Calculated properties

formula & case & functional & remark & core-level O 1s binding energy (from the vacuum level of the adsorbate-free surface, calibrated to one measured line) [eV] & core-level O 1s binding-energy shift (relative to the substrate's own line) [eV] \\
\hline
dried amorphous SiO2, with strained, exposed Si and 1.4 free OH per nm² & surface O atom (bonded to H and Si; donating an H bond to O; 1.2 Å below the adsorbate-free surface's top heavy atom) beside reacted H2O (split into OH (on Si) and H (on O)), coverage 0.69 per nm² & PBEsol ΔSCF on r2SCAN+rVV10 geometries & its lab check passed, but had no case like this; one small patch, and a learned potential made the glass; the surface is metastable, as it has a lower form; other products may be lower & 537.92 & -0.26 \\